We ran r2SCAN on an In atom (with a share of the trapped electrons; neighbours O at 2.15, 2.17, 2.19 and 2.58 Å; nearest metal Ga at 2.65 Å; 1.97 Å from the defect) at an O vacancy holding one H (charge -1; as H on metal; the missing O was bonded to 2 In and 1 Ga; nearest metals Ga at 1.9 Å, In at 2.0 Å, In at 2.2 Å, Zn at 3.3 Å and Zn at 3.4 Å) in low-density non-crystalline InGaZnO4 (mass density 4.75 g/cm³) (remark: not checked against measurements; a learned potential made the glass; the structure isn't a minimum in HSE06; metals trap two of the electrons, and in HSE06 such forms are almost never as stable as charge +1; without the cell's charged background, about 0.2 eV higher per unit of positive charge; with the core hole its sign may differ) and found that its initial-state In 1s core-level shift (CLS) from the mean In binding energy in the defect-free film is 0.58 eV and its initial-state In 1s core-level binding energy shift relative to the same atom in the defect-free structure is 0.23 eV.